Calculated properties

triclinic BiNiO3, element: O by harmonic phonons (r²SCAN+U, with PBEsol+U's Born charges) => RMS displacement of O along one axis at 0 K (r2SCAN+U) 0.0557 angstrom, RMS displacement of O along one axis at 298 K (r2SCAN+U) 0.08 angstrom
NiMn4O5 (#87), element: O by harmonic phonons (r²SCAN+U, with PBEsol+U's Born charges) => RMS displacement of O along one axis at 0 K (r2SCAN+U) 0.0569 angstrom, RMS displacement of O along one axis at 298 K (r2SCAN+U) 0.078 angstrom
Ac2MnO4 (#138), element: O by harmonic phonons (r²SCAN+U, with PBEsol+U's Born charges) => RMS displacement of O along one axis at 0 K (r2SCAN+U) 0.0655 angstrom, RMS displacement of O along one axis at 298 K (r2SCAN+U) 0.109 angstrom